Simulation summary

formula, space group, method, remark, result
Ba3ThN2Br, R3m, r2SCAN+rVV10, -, mean atomic volume 29 Å^3/atom
GaAs0.9375P0.0625/AlP on GaAs0.1875P0.8125(001), -, HSE06 with spin–orbit coupling, -, conduction band offset of AlP with respect to GaAs0.9375P0.0625 -0.548 eV; valence band offset of GaAs0.9375P0.0625 with respect to AlP 1.26 eV; theoretical energy gap of GaAs0.9375P0.0625 1.52 eV; theoretical energy gap of AlP 2.23 eV
SiGe (18.75% Ge)–Si0.0625Ge0.90625Sn0.03125 heterointerface on a (110) Si0.5Ge0.5 substrate, -, HSE06 with spin–orbit coupling, -, conduction band offset of Si0.0625Ge0.90625Sn0.03125 with respect to Si0.8125Ge0.1875 0.236 eV; valence band offset of Si0.8125Ge0.1875 with respect to Si0.0625Ge0.90625Sn0.03125 -0.731 eV; theoretical energy gap of Si0.8125Ge0.1875 0.988 eV; theoretical energy gap of Si0.0625Ge0.90625Sn0.03125 0.493 eV
Mg2Zn2InNS4, "Pca2_1, no. 29", r²SCAN, -, net magnetic moment μ 0.0 Bohr magnetons per atom
F-43m CdSe(110)/Pm-3m BaSnO3(100) heterojunction, -, r2SCAN+rVV10 with HSE06 band edges, -, valence band offset of CdSe with respect to BaSnO3 2.00 eV; conduction band offset of CdSe with respect to BaSnO3 0.807 eV
potassium in copper at 700 K, -, r²SCAN, -, ΔG_seg at grain boundaries -1.81 eV; minimum segregation energy -1.99 eV; volume change per dissolved impurity atom 16.7 Å³
Fm-3m Pt(100)/P2_1/m ZrTe3(001), -, r2SCAN+rVV10, -, work of separation 2.00 J/m²; shortest interatomic distance across the interface 2.57 Å; work function difference (Pt minus ZrTe3) 0.862 eV
P63/mmc Sr(0001) on F-43m BP(111)B, -, r2SCAN+rVV10 with HSE06 band edges, this method failed a lab check: a barrier's change between two metals on one substrate, n-SBH 0.220 eV; p-SBH 1.73 eV
In in Cu, -, r²SCAN, -, stacking-fault energy slope -5.08 mJ/m² per at.%; stacking-fault energy γSF of the unalloyed metal 51.1 mJ/m²; volume change per dissolved impurity atom 9.81 Å³
PtS2/MoS2 vdW heterojunction, -, r2SCAN+rVV10 with HSE06 band edges, this method failed a lab check: barrier for holes, valence band offset of MoS2 with respect to PtS2 0.646 eV
"Fm-3m Pt(110)/I4_1/a CaWO4(101), fit 4", -, r2SCAN+rVV10, -, shortest interatomic distance across the interface 2.11 Å; interfacial dipole energy 1.62 eV
Fm-3m CeO2(111)/P-3m1 La2O3(0001) heterojunction, -, r2SCAN+rVV10 with HSE06 band edges, -, valence band offset of CeO2 with respect to La2O3 0.277 eV; conduction band offset of CeO2 with respect to La2O3 -1.52 eV
Fm-3m NaCl(100)/Cmc2_1 Bi2GeO5(100), -, r2SCAN+rVV10, -, work of separation 0.758 J/m²; shortest interatomic distance across the interface 2.30 Å; interfacial dipole energy -0.811 eV
Fm-3m KCl(100) covered by P-6m2 MoP(10-10), -, r2SCAN+rVV10 with HSE06 band edges, this method failed a lab check: a barrier's change between two metals on one substrate, n-SBH 4.53 eV; p-SBH 2.07 eV
Fm-3m RbF(100)/F-43m ZnTe(100), -, r2SCAN+rVV10, -, work of separation 0.402 J/m²; shortest interatomic distance across the interface 2.00 Å; interfacial dipole energy -3.02 eV
F-43m AlP(110) on Pn-3m SiC2N4(110), -, r2SCAN+rVV10, -, work of separation 0.454 J/m²; shortest interatomic distance across the interface 1.86 Å; interfacial dipole energy 0.627 eV